Calculated properties

rev-vdW-DF2//r2SCAN+rVV10 gives a neutral Ge atom on Si's site in clean strained Si(001)-(2×1), ε$_∥$ = −1.5% (2.29 nm² surface cell) (remark: r2SCAN+rVV10 missed its lab check) a segregation energy from the ninth atomic layer to the sixth atomic layer (negative if favourable) of 0.00 eV.
rev-vdW-DF2//r2SCAN+rVV10 gives a neutral Sb atom on Si's site in clean Si(001)-2×1 (2.36 nm² cell) (remark: r2SCAN+rVV10 missed its lab check) a segregation energy from the ninth atomic layer to the sixth atomic layer (negative if favourable) of -0.12 eV.
r2SCAN+rVV10 gives a neutral Ga atom on Ge's site in Cl-passivated Ge(001)-(2×1) (1.28 nm² surface cell) (remark: this method missed its lab check) a segregation energy from the ninth atomic layer to the sixth atomic layer (negative if favourable) of 0.00 eV and a segregation energy from the ninth atomic layer to the top atomic layer, with that site's Cl gone to the gas as ½ Cl2 (negative if favourable) of 1.80 eV.
RPBE//r2SCAN+rVV10 predicts that a neutral C atom on Ge's site in clean Ge(001)-(2×1) (1.28 nm² surface cell) (remark: r2SCAN+rVV10 missed its lab check) has a segregation energy from the ninth atomic layer to the sixth atomic layer (negative if favourable) of -0.06 eV.